{"formula": "CoLaGe3", "sg": "#107", "xc": "DFT (PBEsol)", "D(E) averaged from about 0.2 eV below to about 0.2 eV above EF [states/eV per atom]": 0.374}
{"formula": "Co3Mn2Ge", "sg": "#164", "case": "under 6 GPa pressure", "xc": "DFT (PBEsol)", "single-crystal elastic constant C13 [GPa]": 143.5, "single-crystal elastic constant C33 [GPa]": 475.5, "single-crystal elastic constant C44 [GPa]": 97.77, "largest single-site spin moment (m_max) [μ_B]": 2.857, "Poisson's ratio (Hill)": 0.304, "longitudinal wave velocity of the polycrystalline aggregate [km s⁻¹]": 6.721}
{"formula": "ordered Y2GeSe0.5S0.5", "sg": "#160", "xc": "SevenNet-0 (machine-learned potential)", "single-crystal elastic constant C44 [GPa]": 36.01, "Poisson's ratio (Hill)": 0.349, "longitudinal wave velocity of the polycrystalline aggregate [km s⁻¹]": 4.362, "transverse elastic wave velocity in the polycrystal [km s⁻¹]": 2.100, "Debye temperature from elastic constants [K]": 242.6}
{"formula": "CdPd3Mg4", "sg": "#166", "case": "at the lattice parameters of Mg4Pd3Zn", "xc": "DFT (PBEsol)", "D(E) averaged from about 0.2 eV below to about 0.2 eV above EF [states/eV per atom]": 0.352, "isotropic shear modulus μ (Hill approximation) [GPa]": 34.72, "VRH-averaged elastic modulus E [GPa]": 94.04, "single-crystal elastic constant C11 [GPa]": 180.6, "single-crystal elastic constant C12 [GPa]": 82.11, "single-crystal elastic constant C13 [GPa]": 62.09}
{"formula": "Ti6Ge2Si", "sg": "#189", "xc": "HSE06 hybrid DFT", "lowest zone-centre optic mode frequency (negative when imaginary) [cm⁻¹]": 146.6}
{"formula": "UNa2S3", "sg": "#12", "xc": "r2SCAN+SOC", "largest single-site spin moment (m_max) [μ_B]": 1.939, "max. abs. orbital moment on a single atom [μ_B]": 1.166}
{"formula": "FeBi2O6", "sg": "Pnnm", "case": "at 5 GPa", "xc": "HSE06 hybrid DFT", "total magnetic moment per atom [μ_B/atom]": 0.21}
{"formula": "Zr8C4O", "sg": "P-4m2", "case": "+1.5% biaxial strain in the (001) plane, other dimensions held", "xc": "SevenNet-0 (machine-learned potential)", "energy relative to the unstrained structure [meV atom⁻¹]": 9.323, "avg. in-plane stress (+ = tension) [GPa]": 6.017}
{"formula": "CoTeBr", "sg": "#11", "xc": "B3LYP", "calculated lowest direct bandgap [eV]": 2.140}
{"formula": "Fe3As", "sg": "Pm-3n", "xc": "MS-PBEl", "D(E) averaged from about 0.2 eV below to about 0.2 eV above EF [states/eV per atom]": 0.582, "degree of spin polarisation around EF [%]": -60.34, "largest single-site spin moment (m_max) [μ_B]": 2.537}
{"formula": "antifluorite OsK2Br6", "xc": "DFT-LDA", "D(E) averaged from about 0.2 eV below to about 0.2 eV above EF [states/eV per atom]": 0.598, "degree of spin polarisation around EF [%]": -81.97, "largest single-site spin moment (m_max) [μ_B]": 1.367}
{"formula": "Mg2LaTaO6", "sg": "R-3", "case": "at 5 GPa", "xc": "DFT-LDA", "calculated electronic band gap [eV]": 4.26}